With PBE+D3(BJ), we obtain for 4H-tin diselenide (-4.5% (0001) biaxial strain) an energy relative to the unstrained structure of 43.40 meV/atom and a ⟨σ$_∥$⟩ (tension positive) of -6.503 GPa.
Calculations on Ni3Pb2S2 (R-3m) (+1% biaxial strain in the (0001) plane) with DFT (PBEsol) yield an energy relative to the unstrained structure of 1.027 meV/atom and a ⟨σ$_∥$⟩ (tension positive) of 1.132 GPa.
With GFN1-xTB (tight binding), we obtain for monoclinic gallium oxide (+3% strain along the [010] axis, no transverse cell relaxation) an energy relative to the unstrained structure of 6.447 meV/atom and a uniaxial stress σ (positive in tension) of 6.006 GPa.
Calculations on trigonal Ge$_7$C (P3m1, #156) (+1.6% (0001) biaxial strain) with PET-MAD-S 1.6 (machine-learned potential) yield an energy relative to the unstrained structure of 5.441 meV/atom and a ⟨σ$_∥$⟩ (tension positive) of 2.634 GPa.
Calculations on orthorhombic lead zirconium titanium oxide (Pb$_3$Zr$_2$TiO$_9$) (Amm2, #38) (-4.5% (100) biaxial strain) with MACE-MPA-0 (machine-learned potential) yield an energy relative to the unstrained structure of 39.88 meV/atom and a ⟨σ$_∥$⟩ (tension positive) of -11.01 GPa.
With PET-OMat-S (machine-learned potential), we obtain for trigonal tantalum molybdenum nitride (TaMo$_2$N$_3$) (P$\bar{3}$m1, #164) (-1.5% (10$\bar{1}$0) biaxial strain) an energy relative to the unstrained structure of 9.604 meV/atom and a ⟨σ$_∥$⟩ (tension positive) of -9.975 GPa.
With PET-OMat-S (machine-learned potential), we obtain for rhombohedral intermetallic Co$_3$Pd (R$\bar{3}$m, #166) (-1% (0001) biaxial strain) an energy relative to the unstrained structure of 3.263 meV/atom and a ⟨σ$_∥$⟩ (tension positive) of -4.394 GPa.
Calculations on trigonal ZrTi$_2$CN$_2$ (P3m1, #156) (+2% strain along the [1$\bar{1}$00] axis, no transverse cell relaxation) with PET-OMat-S (machine-learned potential) yield an energy relative to the unstrained structure of 5.854 meV/atom and a uniaxial stress σ (positive in tension) of 8.516 GPa.